Calculated properties

We ran r²SCAN+rVV10 on bis(ethylcyclopentadienyl)ruthenium adsorbed on a full inhibitor layer of benzoic acid (bound by PhCOOH + NH2* → C7H5O2* + NH3; 4.3 per nm²) on amorphous Si$_{3}$N$_{4}$, surface groups: 4.3 NH$_{2}$/nm² + 4.3 NH/nm² (1.16 nm² supercell) (remark: one patch of a glass that a learned potential made; the slab has a lower form) and found that its shortest ruthenium–hydrogen distance, from the molecule to an inhibitor is 3.05 Å, its precursor Ru height above the top non-hydrogen atom of the undisturbed layer is 2.6 Å and its total Bader charge of the adsorbed molecule is 0.02 e.
We ran DFT-PBEsol on wurtzite AlN with Mg on 25% of the cation sites and Ta on 12.5% of the cation sites ((0001) film at +2% biaxial strain, one quasi-random Al30Mg12Ta6N48 cell, lowest unconstrained path found for polarization reversal in 48 formula units) (remark: not checked against measurements) and found that its ΔE$_{sw}$ (switching barrier) is 50.7 meV per formula unit.
We ran r²SCAN ΔSCF on the ($\mathrm{V_{O}}$ + $\mathrm{S_{O}}$) complex in beta-gallium oxide (No. 12) (charge 0, on the O site with 3 Ga at 1.84 to 1.94 Å, atom: O with 3 Ga at 1.84 to 1.96 Å, 2.8 Å from the defect) (remark: such values missed their lab check) and found that its oxygen 1s core-electron binding energy minus its value at the same site in the defect-free lattice is 0.17 eV, its O 1s XPS chemical shift vs. the mean of all oxygen sites in the defect-free crystal is -0.06 eV, its initial-state contribution to the O 1s core-level shift relative to the same site in the perfect crystal is 0.30 eV and its ΔE$_{B}$(O 1s) due to final-state effects (vs. the same site in the pristine host) is -0.13 eV.
When a (001)-oriented SrRuO$_{3}$/P4mm-PbTiO$_{3}$/SrRuO$_{3}$ heterostructure with RuO$_{2}$-terminated electrodes under short-circuit boundary conditions (17 cation planes thick, ending in PbO, cubic perovskite SrRuO3 strained to fit the film, abrupt single-domain model, with Sr in place of all the outermost cations at its top interface, polarized toward the top interface, planes counted from the interface that the polarization points away from) is calculated with r²SCAN+rVV10 (remark: not checked against measurements), the out-of-plane polar off-centering of cations relative to anions in cation plane 13 is 0.23 Å, the out-of-plane polar off-centering of cations relative to anions in cation plane 14 is 0.19 Å, the out-of-plane polar off-centering of cations relative to anions in cation plane 15 is 0.23 Å, the out-of-plane polar off-centering of cations relative to anions in cation plane 16 is 0.15 Å and the out-of-plane polar off-centering of cations relative to anions in cation plane 17 is 0.23 Å.
We ran HSE06 on r²SCAN+rVV10 geometries on a slab model of the orthorhombic Pca21 Hf$_{0.5}$Zr$_{0.5}$O$_{2}$ (111) surface (free-standing, 2 cation layers) (polar axis: c, ordering: alternate Hf/Zr planes, surface substitution: O → 2 F, count on each face: 4 per 45 Å² cell) (remark: this method missed its lab check; it may have no barrier to the lower form; only metastable; the k-mesh can miss a band edge) and found that its ionization energy from the bulk VBM at the positive polar surface is 10.61 eV and its IE from the bulk valence band edge (P⁻ face) is 11.07 eV.
We ran ωB97X-D3(BJ) on gaseous Ru(CO)4(NCMe)⁺ (doublet, cation of: (acetonitrile)tetracarbonylruthenium) and found that its Hirshfeld charge of the ruthenium atom is 0.33 e, its lowest carbonyl ligand Hirshfeld charge q(CO) is 0.08 e, its highest sum of the C and O Hirshfeld charges within one carbonyl ligand is 0.11 e, its Hirshfeld charge on the acetonitrile ligand is 0.28 e, its Hirshfeld spin density on Ru is 0.67 and its lowest CO ligand spin population (Hirshfeld) is 0.06.
When the polar dissociation of an isolated W(C$_{2}$H$_{4}$)(CO)$_{4}$ molecule to W(C$_{2}$H$_{4}$)(CO)$_{3}$⁻ and CO⁺ by electron impact is calculated with PBE0-D3(BJ)//ωB97X-D3(BJ) (remark: not checked against measurements), the minimum energy thermochemically required for the reaction at 0 K is 14.07 eV.
When gaseous ZrOBr (name: bromooxozirconium) is calculated with B2GP-PLYP-D3(BJ)//ωB97X-D3(BJ) (remark: not checked against measurements), the IP_vert is 7.12 eV, the first adiabatic ionization energy is 7.10 eV, the EA (adiabatic) is 1.50 eV and the E(neutral) − E(anion) at the anion's equilibrium geometry is 1.53 eV.